Rh adatom on free-standing 1H-phase MoS2 monolayer under 6% biaxial tension with a top-face and a bottom-face S vacancy placed as close as possible, at the top of the penetration barrier
functional: r2SCAN+rVV10
out-of-plane distance from the center plane of the sheet: 0.00 Å
electrons lost by Rh according to Bader charge analysis: -0.63 e
local magnetic moment on the Rh atom from Hirshfeld partitioning: 0.10 μB
net spin moment: 3 μB
d_min(Rh–Mo): 2.36 Å
deformation energy, E_def, of the 2D sheet: 0.61 eV

surface dissociation step CH3CHCHC(CH3)O* + * → CH3CCHC(CH3)O* + H* on Al/Sc-terminated Al3Sc(111)
functional: rev-vdW-DF2
remark: this method missed its lab check
barrier height from the adsorbed reactant to the transition state: 0.90 eV
apparent activation energy relative to the gas-phase reactant: -1.35 eV

the gas-phase dissociative ionization e⁻ + SiBr3I → SiBr3 + I⁺ + 2 e⁻
functional: r2SCAN-D4//ωB97X-D3(BJ)
remark: not checked against measurements
thermochemical threshold at 0 K: 13.20 eV

B2* → 2 B* on Al/Ni-terminated NiAl(110)
functional: harmonic transition-state theory on optB88-vdW//rev-vdW-DF2
remark: the same calculation in rev-vdW-DF2 missed its lab check on barriers; the saddle has no imaginary mode on a rigid slab; the surface itself rearranges
log10 of the backward rate constant in site⁻¹ s⁻¹ at 300 °C and unit coverages: 4.5

dissociation of CHF2Br into CHF2 and Br in the gas phase
functional: PBE0-D3(BJ)//ωB97X-D3(BJ)
remark: not checked against measurements
bond dissociation energy (BDE) at 0 K: 2.91 eV

interstitial H in amorphous InGaZnO4, charge +1, as a hydroxyl whose O is bonded to Zn at 2.04 Å, Zn at 2.09 Å, In at 2.15 Å, with the next O 1.88 Å from H
functional: r²SCAN
remark: a learned potential made the glass; this method's wavenumbers just missed their lab check
harmonic O–H stretch wavenumber: 3291 cm⁻¹
d(O–H): 0.987 Å
net charge on H by Bader partitioning: 0.61 e

(0001)-oriented α-Al2O3 with its surface hydroxylated to 15.3 bridging OH per nm², Br atom (bonded to Sn; accepting an H bond from O; one of 4 alike) of intact adsorbed SnBr4, adsorption density 0.73 nm⁻²
functional: PBEsol ΔSCF on r2SCAN+rVV10 geometries
remark: its lab check passed, but had no case like this; a bond of the surface opens; less sure, as electrons probably drifted into a level that the hole pulls down
Br 3d5/2 binding energy (referenced to the vacuum level of the adsorbate-free surface, calibrated to one measured line): 73.62 eV

W on the Hf sublattice at the 180° domain boundary on (010) in polar orthorhombic Hf0.5Zr0.5O2 (Pca2_1, No. 29), tetragonal distortion pattern retained, polar layers in registry, cations ordered in alternating (001) planes, q = +2, defect at fractional coordinates (0, 0, 0) of the nonpolar parent, 53 Å² of wall per defect, wall migration without O atoms leaving their cation tetrahedra
functional: r2SCAN+rVV10
remark: not checked against measurements
intrinsic domain-wall motion barrier (no defect) for the same wall area: 0.141 eV

dissociative (e,2e) reaction of gas-phase H3PO3 leading to neutral PO(OH)2 and the H⁺ ion, parent molecule: phosphonic acid
functional: ωB97M-V//ωB97X-D3(BJ)
remark: not checked against measurements
thermochemical threshold at 0 K: 17.38 eV

gaseous c-C5F10, name: decafluorocyclopentane
functional: PBE0-D3(BJ)//ωB97X-D3(BJ)
vertical ionization potential: 12.35 eV
adiabatic IP: 11.51 eV

In-doped wurtzite GaN with In on 8.33% of cation sites, (0001) film, in-plane biaxial strain +3%, a single quasi-random Ga44In4N48 configuration
functional: GGA-PBEsol
remark: not checked against measurements
κ_⊥ (static, perpendicular to c, fixed strain): 11.61
ε_33^S (static): 12.10

a free-standing (-111) film of 10 cation layers cut from monoclinic (P21/c) Hf0.5Zr0.5O2, Hf and Zr in alternate planes, bare
functional: PBEsol on r2SCAN+rVV10 geometries
remark: not checked against measurements
E_surf (mean of both faces): 1.1 J/m2
E_rel (reference: bulk monoclinic P21/c): 154.2 meV per cation
magnitude of the vacuum-level offset between the two faces: 0.04 eV

a-In2O3, O atom (bonded to 4 In at 2.08 to 2.54 Å), melt-quench model no. 3, without defects
functional: r2SCAN with semicore states
remark: such values missed their lab check; a learned potential made the glass
C_Q (e²qQ/h) of ¹⁷O: 3.24 MHz

gas-phase reaction CH2CHCHCHCCH → CH2CHCHCCCH + H
functional: a collision-limit estimate on ωB97M-V//PBE0-D3(BJ) with Lindemann falloff
remark: not checked against measurements
decadic logarithm of the maximum rate coefficient in s⁻¹ at 300 °C in 100 Pa of N2: -21.4

gas-phase dissociative electron attachment e⁻ + SnH(OMe) → SnH⁻ + OCH3
functional: CCSD(T)//ωB97X-D3(BJ)
remark: not checked against measurements
thermochemical threshold at 0 K: 2.17 eV

gas-phase DEA pathway from ZrCl(OH)2 to the fragment anion OH⁻ and its neutral counterpart ZrCl(OH)
functional: B2GP-PLYP-D3(BJ)//ωB97X-D3(BJ)
remark: not checked against measurements; a ground state's spin is unsure
thermochemical threshold at 0 K: 3.99 eV

TiHNF on the N/Ti-terminated (100) surface of TiN
functional: optB88-vdW//rev-vdW-DF2
remark: the same calculation in rev-vdW-DF2 missed its lab check
formation energy ΔE_f with respect to solid titanium and gaseous HF, NH3 and H2: -2.89 eV

Cl on the W site at the (103)[010] symmetric tilt grain boundary in C11b WSi2, solute coverage of one atom per 1.00 nm²
functional: r²SCAN
remark: not checked against measurements; a lower, rearranged form isn't counted
solute-induced change in the work of separation per solute atom in the Rice-Wang model, lowest-energy site on either fracture surface (negative = embrittling): -6.16 eV
ΔW_sep per unit area with the solute on its preferred fracture surface, at the most stable site: -0.99 J/m2
surface segregation energy from a substitutional site in bulk WSi2, solute at its most stable site on either fracture surface (negative if bound): -7.48 eV

BC adsorbed on Mo(321)
functional: rev-vdW-DF2
shortest B–Mo bond length between adsorbate and surface: 2.22 Å
shortest C–Mo bond length between adsorbate and surface: 2.02 Å
B–C bond length in the adsorbate: 1.49 Å

β-Si3N4(0001) slab covered with 6.0 Cl/nm² and 6.0 NH/nm², etch step (*N)2(*NH)SiCl + HF(g) + HF(g) → (*N)2(*NH)SiF + HCl(g) + HF(g) (HF replacing Cl, with a second HF as the proton's relay), 1.50 nm² surface cell
functional: r2SCAN+rVV10
remark: one edge is a state of the slab's back
highest occupied level of the slab relative to the vacuum level before reaction: -6.42 eV
energy of the lowest unoccupied state of the initial slab, referenced to vacuum: -1.85 eV
vacuum-referenced energy of the slab's highest occupied state after reaction and desorption of any volatile product: -6.41 eV

InGaZnO4 in the R3m structure with 25% Zr occupancy of the Zn positions (dopant density 3.1×10²¹ cm⁻³), ordered uncharged dopants in a crystal with separate gallium and zinc layers, r2SCAN-optimized lattice of the undoped material, spin-orbit effects ignored
functional: r²SCAN
remark: the same calculation in HSE06 missed its lab check
calculated change in E_g on adding as many electrons to the undoped host in jellium: -0.028 eV
increase in the optical gap ΔE_g,opt (undoped host, equal electron density in jellium): 2.698 eV
optical effective mass m*_opt of the dopant-free host with as many extra electrons and a uniform neutralizing background: 0.786 m_0
unscreened plasma energy ħω_p of the undoped host at the same electron density in jellium: 3.28 eV

amorphous 2:1:1 indium-gallium-zinc oxide, Zn atom (neighbours O at 1.93, 1.96, 2.02 and 2.19 Å; nearest metal In at 2.96 Å; 2.16 Å from the defect) at an O vacancy (charge +1; the missing O was bonded to 3 In and 1 Zn; nearest metals In at 2.1 Å, Zn at 2.2 Å, In at 2.2 Å, In at 2.6 Å and Ga at 3.3 Å)
functional: HSE06 on r2SCAN geometries
remark: not checked against measurements; a learned potential made the glass; it may ionize in a larger cell; the isotropic part lacks core polarization; this form is never the stable one in HSE06
Fermi contact term a_iso for ⁶⁷Zn: 39.8 MHz
principal ⁶⁷Zn HFCC (smallest in magnitude): 38.1 MHz
principal ⁶⁷Zn hyperfine coupling constant of intermediate magnitude: 38.4 MHz
⁶⁷Zn hyperfine principal value (largest in magnitude): 42.8 MHz

Ti(cyclo[CCHCHCHCH])(CH3)2Cp adsorbed on Si-terminated TiSi(210) (axes b < c < a)
functional: rev-vdW-DF2
longest C–C bond in the adsorbed species: 1.46 Å

amorphous 2:2:1 indium-gallium-zinc oxide, 98 O atoms, melt-quench model no. 8, without defects
functional: r²SCAN
remark: not checked against measurements; a learned potential made the glass
mean O 1s core-level binding-energy shift in the initial-state approximation for the 5 sites coordinated by 2 In and 2 Zn, referenced to the mean of all O sites: -0.06 eV
average initial-state chemical shift in O 1s binding energy for the 5 sites that are 3-fold coordinated by indium, referenced to the mean over all oxygen sites: -0.31 eV
mean O 1s core-level binding-energy shift in the initial-state approximation for the 8 sites coordinated by 3 In and 1 Ga, referenced to the mean of all O sites: 0.05 eV
mean O 1s core-level binding-energy shift in the initial-state approximation for the 5 sites coordinated by 3 In and 1 Zn, referenced to the mean of all O sites: -0.32 eV
mean O 1s core-level binding-energy shift in the initial-state approximation for the 20 sites coordinated by 1 In and 2 Ga, referenced to the mean of all O sites: 0.20 eV
mean initial-state O 1s BE shift from the all-site mean for the 3 sites with 1 In, 2 Ga and 1 Zn nearest neighbours: 0.62 eV

C (carbon) (space group Fd-3m), C self-interstitial (C_i), most stable configuration of each charge state
functional: HSE
remark: the spin is unsure
CTL (+1/0) referenced to the valence band edge, cell volume changed hydrostatically by -1.5%: 1.100 eV
CTL (+1/0) referenced to the valence band edge, cell volume changed hydrostatically by +1.5%: 1.081 eV
(+1/0) transition level above the valence band maximum under -2% biaxial (001) in-plane strain, for the lowest-energy orientation: 0.865 eV
(+1/0) transition level above the valence band maximum under +2% biaxial (001) in-plane strain, for the lowest-energy orientation: 0.907 eV
defect level E(+1/0) − E_v in the most stable orientation, uniaxially stressed along [110] to -1% strain: 1.020 eV
defect level E(+1/0) − E_v in the most stable orientation, uniaxially stressed along [110] to +1% strain: 1.056 eV

gaseous MoO(OH)Cl2I
functional: ωB97X-D3(BJ)
μ_tot: 2.12 D

CF4 adsorbed on the Ir(111) surface
functional: detailed balance with unit sticking on optB88-vdW//rev-vdW-DF2
remark: the same calculation in rev-vdW-DF2 missed its lab check on binding energies
log₁₀ of the desorption rate coefficient in s⁻¹ at 200 °C: 12.6
log₁₀ of the desorption rate coefficient in s⁻¹ at 300 °C: 12.8
log₁₀ of the desorption rate coefficient in s⁻¹ at 400 °C: 13.0

Si(100)-(2×1), with one H on each dimer atom, O atom (in O3Ru; bonded to Ru, and to 2 Si of the surface; one of 2 alike) of reacted RuO4 (split into O2Ru (on Si) and 2 × O (on Si)), coverage 0.85 per nm²
functional: r2SCAN ΔSCF on r2SCAN+rVV10 geometries
remark: its lab check passed, but had no case like this; other products may be lower
O 1s binding energy (referenced to the vacuum level of the adsorbate-free surface, calibrated to one measured line): 536.28 eV

adsorbed SiIOH on Si-terminated tetragonal MoSi2(112)
functional: rev-vdW-DF2
nearest-neighbor distance from adsorbate Si to surface Si: 2.29 Å
shortest Si–Mo bond length between adsorbate and surface: 2.51 Å
O–H bond length in the adsorbate: 0.97 Å
O–Si bond length in the adsorbate: 1.66 Å
Si–I bond length in the adsorbate: 2.53 Å

rutile titanium dioxide (space group P42/mnm), substitutional Sr impurity at the Ti site (Sr_Ti)
functional: DD-RSH-CAM
(−1/0) CTL above the VBM: 0.35 eV
(−1/0) CTL below the CBM: 3.73 eV
(−2/−1) CTL above the VBM: 1.01 eV
(−2/−1) CTL below the CBM: 3.07 eV

amorphous 4:1:1 indium-gallium-zinc oxide, 48 In atoms, melt-quench model no. 3, without defects
functional: r²SCAN
remark: not checked against measurements; a learned potential made the glass
average initial-state chemical shift in In 1s binding energy for the 17 sites that are 5-fold coordinated by oxygen, referenced to the mean over all indium sites: 0.04 eV
average initial-state chemical shift in In 1s binding energy for the 29 sites that are 6-fold coordinated by oxygen, referenced to the mean over all indium sites: -0.05 eV

InGaZnO4 in the R3m structure with 11.1% Ti occupancy of the Ga positions (dopant density 1.4×10²¹ cm⁻³), ordered uncharged dopants in a crystal with separate gallium and zinc layers, r2SCAN-optimized lattice of the undoped material, spin-orbit effects ignored
functional: HSE06 on r2SCAN geometries
remark: not checked against measurements; one dopant per cell can't show mixed charge states
free-electron count per dopant: 1